DFT results

| Formula | Space group | Theory | Remark | Result | measured |
|---|---|---|---|---|---|
| antiperovskite Sr3SbN | Pm-3m | r²SCAN+rVV10 | without LO-TO splitting | highest phonon wavenumber at q = 0 (without LO–TO splitting) 253 cm^-1 | - |
| ZnAu2O4 | I41/a | DFT (r2SCAN) | - | atomic volume 12 Å³ per atom | - |
| Rb2RhInH6 | Fm-3m | DFT (r2SCAN) | - | calculated density 4.49 g cm⁻³; decomposition energy ΔE_d (compound minus competing phases) 77 meV atom⁻¹; cohesive energy of the solid 2.57 eV atom⁻¹ | - |
| Tl2SrO2 | R-3m | r²SCAN+rVV10 | - | electron effective mass m* 0.28 m_0 | - |
| LuSeS2 | Cmcm | DFT (r2SCAN) | - | bandwidth of hyperbolic dispersion 2.65 eV; C*_ab 12; color coordinate L* 85; a* (CIE 1976 L*a*b*) -4; b* value 11; lowest of the three principal plasma energies 0.29 eV | - |
| ZnIn2I4 | P21 | r²SCAN+rVV10 | - | calculated density 4.99 g cm⁻³; decomposition energy ΔE_d (compound minus competing phases) 18 meV atom⁻¹; cohesive energy of the solid 2.40 eV atom⁻¹ | - |
| NaNO | C2/m | vdW-DF-cx | - | enthalpy of formation -0.8 eV atom⁻¹ | - |
| AgGa2 | Fm-3m | DFT (r2SCAN) | - | enthalpy of formation 0.1 eV atom⁻¹ | - |
| ordered GaSe0.75S0.25 | Pm | r²SCAN with independent particles and vdW-DF-cx's gap, where absorption reaches 1 per μm | - | absorption onset (α = 1 μm⁻¹) 1.65 eV | - |
| YZnPS | P3m1 | DFT (r2SCAN) | - | calculated density 4.20 g cm⁻³; cohesive energy of the solid 4.42 eV atom⁻¹ | - |
| MgZn5O6 | Cmmm | DFT (r2SCAN) | - | calculated density 5.01 g cm⁻³; decomposition energy ΔE_d (compound minus competing phases) 49 meV atom⁻¹; cohesive energy of the solid 3.99 eV atom⁻¹ | - |
| BiCoO3 | Cc | r²SCAN+U | - | largest atomic magnetic moment 2.85 Bohr magnetons; μ_0M_s 0.00 T; FM stabilisation energy against the most favourable competing order -87 meV per magnetic atom | BiCoO3 (tetragonal, P4mm): ordered moment = 2.93 μB (for Co, 300 K) |
| LiBiO2 | Ibam | DFT (r2SCAN) | - | electron density-of-states effective mass 1.74 m_0; smallest principal value of the conduction-band effective mass tensor 0.19 m_0; heaviest principal electron mass 18.48 m_0; energy separation to the next conduction band at the CBM 0.08 eV; hole DOS mass 5.83 m_0; effective hole mass m_h* along the direction of smallest mass 0.61 m_0 | - |
| W2SBr2 | Cmcm | r²SCAN+rVV10 | or more | maximum eigenvalue of the hole effective-mass tensor 50 m_0 | - |
| RaPb2F6 | Immm | r²SCAN, harmonic | - | minimum optical phonon frequency at q = 0 (r2SCAN, imaginary given as negative) 33 cm^-1; largest vibrational wavenumber at the Brillouin-zone centre (r2SCAN, LO shift omitted) 311 cm^-1; lowest cell-doubling phonon frequency (r2SCAN, negative if imaginary) 21 cm^-1; phonon ω_min (r2SCAN, negative if imaginary, else 0) 0 cm^-1; maximum phonon wavenumber at the r2SCAN level 328 cm^-1; average phonon frequency (r2SCAN) 154 cm^-1 | - |
| TiReTc | P4/mmm | DFT (r2SCAN) | - | calculated density 12.48 g cm⁻³; cohesive energy of the solid 6.51 eV atom⁻¹; density of states at the Fermi level 0.646 per eV per atom | - |